monoclinic hafnium oxide (#14), S–C defect pair (S_O–C_O), charge -1, spin 1/2, on the O site with 4 Hf at a mean 2.20 Å and the O site with 3 Hf at a mean 2.08 Å, about C1 symmetry, nucleus: S with 4 Hf at 2.37 to 3.02 Å, 1 C at 2.39 Å and 1 O at 2.70 Å, part of the defect, 2.39 Å from the atom with the most spin by r2SCAN on HSE06 geometries (remark: this charge is never the stable one; the isotropic part lacks core polarization) => isotropic component of the sulfur-33 hyperfine interaction 63.8 MHz, b(³³S) [A∥ = a + 2b] 19.2 MHz
alpha-quartz silica (#154), S–Hf defect pair (S_O–Hf_Si), charge -1, spin 1/2, about C1 symmetry, nucleus: S with 1 Si at 2.06 Å and 1 Hf at 2.42 Å, part of the defect, 2.42 Å from the atom with the most spin by PBEsol on HSE06 geometries (remark: this charge is never the stable one; the isotropic part lacks core polarization) => isotropic component of the sulfur-33 hyperfine interaction 17.2 MHz, b(³³S) [A∥ = a + 2b] 12.5 MHz